Computed values

α-cristobalite SiO2(101) with 4.9 single silanols per nm², reaction O-Si(SiCl3)Cl2* + NH3 → O-Si(SiCl3)Cl(NH2)* + HCl (co-reactant's ligand exchange; following O-H* + Si2Cl6 → O-Si(SiCl3)Cl2* + HCl; the grafted Si is bonded to one O of the surface; SiCl3 = trichlorosilyl), 1.63 nm² cell by ωB97M-V//r²SCAN+rVV10 (remark: r2SCAN+rVV10 missed its lab check on barriers; the saddle covers only part of the step) => E_a, largest rise from a local minimum to a saddle point 0.77 eV, E_TS relative to separated reactants -0.09 eV